{"compound": "amorphous mixed oxide of indium, gallium and zinc in the atomic proportions 5:1:3", "system": "O atom (bonded to 3 In and 1 Zn; 2.77 Å from the defect) at two interstitial H from a split H2 (charge 0; as one H on metal and a hydroxyl; the metals nearest to either H are Zn at 1.7 Å, Zn at 2.0 Å, In at 2.5 Å, In at 2.6 Å and In at 2.6 Å)", "method": "LAK on r2SCAN geometries", "remark": "such values missed their lab check; a learned potential made the glass", "quadrupole coupling C_Q of ¹⁷O [MHz]": -1.51}
{"compound": "Ge(110), with one H on each top Ge atom", "system": "etch step (*Ge)(*GeH)GeF2 + H2O(g) → (*Ge)GeF2(OH) + *GeH2 (H2O breaking the Ge-Ge chain bond; once the site has reacted with 1 HF), 1.36 nm² cell", "method": "r2SCAN+rVV10", "Ge-O distance at the transition state (a bond that the reaction forms) [Å]": 1.94, "Ge-H distance at the transition state (a bond that the reaction forms) [Å]": 1.91, "O-H distance at the transition state (a bond that the reaction breaks) [Å]": 1.13, "Ge-Ge distance at the transition state (a bond that the reaction breaks) [Å]": 3.55, "lower bound on the transition state's imaginary frequency [cm-1]": 213}
{"compound": "amorphous In-Zn oxide (In:Zn = 1:2)", "system": "Zn atom (bonded to 4 O; 2.92 Å from the defect) at an O vacancy (charge 0; the missing O was bonded to 2 In and 2 Zn; nearest metals In at 1.5 Å, Zn at 1.9 Å, Zn at 2.4 Å, In at 2.5 Å and Zn at 2.9 Å)", "method": "r²SCAN", "remark": "such values missed their lab check; a learned potential made the glass; includes a lasting rearrangement of the glass", "quadrupole coupling C_Q of ⁶⁷Zn [MHz]": 20.8, "field-gradient asymmetry η": 0.47}
{"compound": "PH3 adsorbate on β-phase Si3N4(0001) with 6.0 Si-H and 6.0 NH nm⁻²", "system": "coverage 0.67 per nm², intact", "method": "r2SCAN+rVV10", "deformation energy of the surface [eV]": 0.01, "deformation energy of the adsorbate [eV]": 0.00, "interaction energy of the deformed adsorbate and surface [eV]": -0.28, "nonlocal dispersion term of the adsorption energy [eV]": -0.13, "zero-point energy change on adsorption [eV]": 0.03, "highest harmonic wavenumber of the adsorbate [cm-1]": 2411}
{"compound": "the aqueous cleavage of the Ge-Ge bond of GeH(GeH3)2-GeH3 (a cluster model of germanium) by OH⁻ with N(CH3)4⁺", "system": "3 further explicit waters, etchant at 1 mol/L, its parts already together, direct path with no adduct", "method": "ωB97M-V/C-PCM//B3LYP-D4", "remark": "this method missed its lab check; ωB97M-V's barriers for Ge and SiGe are far above those from measured etch rates", "Gibbs energy barrier at 25 °C (largest rise from the reactants or any minimum reached first) [kJ/mol]": 97.2, "log10 of the Eyring rate per bond in s⁻¹ (25 °C, 1 mol/L of preassociated etchant)": -4.2}
{"compound": "TS of the ligand exchange Rh(CH2CHCH2)(CO)2(g) + SiCl(CH3)3(g) → RhCl(CO)2(g) + Si(CH2CHCH2)(CH3)3(g)", "system": "singlet path, step 1 of 2", "method": "ωB97X-D3(BJ)", "magnitude of the imaginary frequency [cm-1]": 136, "Rh-Si distance (additional bond between the two reactants) [Å]": 2.67, "Rh-Si Mayer bond order (additional bond between the two reactants)": 0.34, "total Hirshfeld charge on the first reactant's atoms [e]": 0.09}
{"compound": "baddeleyite (ZrO2)", "system": "germanium–gallium complex (Ge_Zr–Ga_Zr), in its lowest form at each charge", "method": "HSE06", "remark": "not checked against measurements", "relaxation volume (charge -3, Fermi level at the valence band top) [Å³]": 6.9, "relaxation volume (charge -3, Fermi level at the conduction band bottom) [Å³]": 8.6, "slope of the formation energy with tensile biaxial strain in the (001) plane (charge -3, Fermi level at the valence band top) [meV/%]": -133, "slope of the formation energy with tensile strain under uniaxial stress along [100] (charge -3, Fermi level at the valence band top) [meV/%]": -129}
{"compound": "amorphous In-Ga oxide (In:Ga = 1:5)", "system": "Ga atom (with a share of the trapped electrons; neighbours O at 1.90, 1.90 and 1.94 Å; nearest metal Ga at 2.66 Å; 1.47 Å from the defect) at an O vacancy (charge 0; the missing O was bonded to 1 In and 2 Ga; nearest metals Ga at 1.5 Å, Ga at 1.7 Å, In at 2.2 Å, Ga at 3.5 Å and Ga at 3.6 Å)", "method": "r²SCAN", "remark": "a learned potential made the glass", "gain of s electrons in the atom's sphere (relative to the same atom without the defect)": 0.09}